First-principles data

According to r2SCAN+rVV10, IrSiSe in P21/c (temperature: 300, grain: 20) has a κ_L along c at 300 K (r2SCAN-BTE) of 27.42 W/(m K).

According to r2SCAN, KPtBi in P213 has a ΔH_f of -0.37 eV per atom.

According to r2SCAN, a triclinic Ti2PoO6(110) slab in No. 2 has a γ_surf of 0.67 J m-2.

At the r2SCAN level, a rhombohedral La2IrTe(10-17) slab in No. 166 shows a γ_surf of 0.69 J m-2.

According to r2SCAN, cubic TiRuIr6 in No. 225 has a photon-energy span of the hyperbolic band of 0.00 eV, a chroma of 3, a CIE 1976 lightness (L*) of 87, an a* (+ red, − green) of -2, a b* of 2 and a lowest plasma energy E_p over electric-field directions of 7.47 eV.

According to Boltzmann equation in r2SCAN+rVV10, with Mo's mass set to 183.8, cubic In2MoN4 in No. 227 (temperature: 300, grain: 20, mass of: Mo, mass: 183.8) has a κ_l,avg (T = 300 K, grain size 20 nm, BTE/r2SCAN, mass of one species altered) of 4.49 W/(m K).

According to r2SCAN+rVV10, monoclinic In2Al3Sb5 in No. 5 has a bulk modulus B of 53 GPa.

At the AMSET without the carriers' screening of phonons (r2SCAN's bands fitted to HSE06's, without spin-orbit coupling) level, As2Te3 in P21/c (temperature: 300, bands: hse06, carriers: holes, doping: 19) shows a Fröhlich scattering fraction for holes in the impurity-free crystal at 300 K of 69 %, a polar optical phonon scattering rate of holes in the pure crystal at 300 K of 43.8 per ps, an AMSET electrical conductivity at 300 K for a hole concentration of 10¹⁹ cm⁻³ of 35 S/cm and a thermoelectric power from AMSET for 10¹⁹ holes/cm³ at 300 K of 417 μV K⁻¹.

At the Meep, on r2SCAN level, TiRe4N3 in P63/mmc shows a 365 nm extinction ratio as a wire-grid polarizer of 45.3 dB and a wire grid polarizer transmission (365 nm) of 61 %.

At the r2SCAN level, trigonal K3HoV2O8 in No. 164 shows a min. optical phonon freq. of 30 cm⁻¹ and a width of the negative-permittivity region between 770 and 1250 cm⁻¹ of 46 cm⁻¹.

According to r2SCAN+rVV10, monoclinic LiSbO2 in No. 15 has a total magnetic moment per atom of 0.00 μ_B/atom.

At the r2SCAN, for the best-conducting or the mean polarisation level, cubic Sc12Hf4N15 in No. 229 (remark: above a zero of ε1 at 2.08 eV that is too damped to count) shows an energy of the first plasmon for the polarisation of highest conductivity or averaged over polarisations of 14.33 eV.

According to r2SCAN+rVV10, cubic ZnIr2Se4 in No. 227 (temperature: 300) has a maximum directional lattice thermal conductivity at 300 K from the Boltzmann transport equation with r2SCAN of 18.90 W/(m K), a direction-averaged phonon thermal conductivity of the isotopically pure crystal at 300 K from the Boltzmann transport equation with r2SCAN of 19.46 W/(m K), a four-phonon contribution to the total scattering rate of heat-carrying phonons at 300 K (BTE, r2SCAN) of 4.0 %, a phonon MFP at 50% of cumulative κ_L at 300 K from the Boltzmann transport equation with r2SCAN of 207.5 nm, a lattice thermal conductivity κ_a at 300 K from r2SCAN BTE calculations of 18.90 W/(m K) and a BTE-calculated b-direction phonon thermal conductivity κ_ph at 300 K in r2SCAN of 18.90 W/(m K).

According to r2SCAN, monoclinic NaCa3Gd4Ti3Ta4NbO28 in No. 10 has an energy advantage of parallel spin alignment over the best alternative arrangement of -2 meV per magnetic atom.

According to r2SCAN, the (010) surface of Gd4Al4O11 in Pm has a γ_surf of 1.62 J m-2.

According to r2SCAN+DMFT at 600 K, Mg2RhIrO6 in R3 (double counting: following, bands: r2scan, kelvin: 600) (remark: with mostly assumed scattering) has a paramagnetic DMFT electronic thermal conductivity at 600 K of 6.2 W/(m K).